Calculated properties

alpha-aluminum(III) oxide, oxygen self-interstitial neighboring a lanthanum-on-aluminum substitution, charge -1, spin 1/2, about C1 symmetry, nucleus: O with 3 Al at 1.80 to 1.99 Å and 1 O at 1.87 Å, part of the defect, 1.87 Å from the atom with the most spin
functional: DD-PBE0 on HSE06 geometries
remark: this charge is never the stable one
isotropic hyperfine parameter a for ¹⁷O: -72.4 MHz
A$_{dip}$(¹⁷O) (A∥ = A$_{iso}$ + 2A_dip): -78.9 MHz
oxygen-17 quadrupole coupling constant (QCC): -4.80 MHz
net unpaired spin inside the atomic Voronoi polyhedron: 0.444 electrons

baddeleyite-type hafnium(IV) oxide, silicon-on-hafnium substitution neighboring a niobium-on-hafnium substitution, charge -2, spin 1/2, about C1 symmetry, nucleus: O with 1 Si at 1.65 Å, 1 Hf at 2.11 Å and 1 Nb at 2.16 Å, 2.16 Å from the atom with the most spin
functional: PBEsol on HSE06 geometries
remark: may be spin-contaminated
isotropic hyperfine parameter a for ¹⁷O: 52.3 MHz
A$_{dip}$(¹⁷O) (A∥ = A$_{iso}$ + 2A_dip): 10.8 MHz
oxygen-17 quadrupole coupling constant (QCC): -3.04 MHz
net unpaired spin inside the atomic Voronoi polyhedron: 0.019 electrons

monoclinic gallium sesquioxide, silicon-on-gallium substitution neighboring a lithium-on-gallium substitution, charge 0, spin 1/2, on the Ga site with 4 O at a mean 1.84 Å and the Ga site with 4 O at a mean 1.84 Å, about C1 symmetry, nucleus: O with 3 Ga at 1.85 to 1.99 Å, 2.53 Å from the atom with the most spin
functional: PBEsol on HSE06 geometries
isotropic hyperfine parameter a for ¹⁷O: -21.1 MHz
A$_{dip}$(¹⁷O) (A∥ = A$_{iso}$ + 2A_dip): -27.2 MHz
oxygen-17 quadrupole coupling constant (QCC): 2.93 MHz
net unpaired spin inside the atomic Voronoi polyhedron: 0.168 electrons

monoclinic zirconium(IV) oxide in P2$_1$/c, interstitial hydrogen atom neighboring a scandium-on-zirconium substitution, charge +1, spin 1/2, about C1 symmetry, nucleus: O with 2 Zr at 2.18 to 2.21 Å and 1 Sc at 2.27 Å, with the most spin
functional: DD-PBE0 on HSE06 geometries
remark: a lower, rearranged state exists
isotropic hyperfine parameter a for ¹⁷O: -40.4 MHz
A$_{dip}$(¹⁷O) (A∥ = A$_{iso}$ + 2A_dip): -118 MHz
oxygen-17 quadrupole coupling constant (QCC): -13.9 MHz
net unpaired spin inside the atomic Voronoi polyhedron: 0.794 electrons

HfZrO4 in Pc, F on O's site next to Sr on Hf's site, polar orthorhombic phase, Hf and Zr in alternate (001) planes, charge 0, spin 1/2, on the O site with 2 Hf and 1 Zr at a mean 2.11 Å, about C1 symmetry, nucleus: O with 2 Hf at 2.05 to 2.13 Å and 1 Zr at 2.17 Å, 2.71 Å from the atom with the most spin
functional: HSE06 hybrid DFT
remark: this charge is never the stable one; the defect's images may have set the spin's place
isotropic hyperfine parameter a for ¹⁷O: -4.98 MHz
A$_{dip}$(¹⁷O) (A∥ = A$_{iso}$ + 2A_dip): -5.16 MHz
oxygen-17 quadrupole coupling constant (QCC): 1.16 MHz
asymmetry of the EFG tensor: 0.58
net unpaired spin inside the atomic Voronoi polyhedron: 0.028 electrons
N$_s$↑ − N$_s$↓ in the atom's PAW sphere: 0.001 electrons